Computed values

O vacancy near the amorphous Al2O3/amorphous SiO2 interface, 4.5 Å into the amorphous SiO2 from interface 2, at a site bonded to 2 Si | HISS (remark: one site in one model; a metastable level in HSE06; not converged with the cell's size; the same calculation in HSE06 missed its lab check) | trap energy E_T − E_V for the +2/+1 transition, with respect to the a-Al2O3 valence band 3.72 eV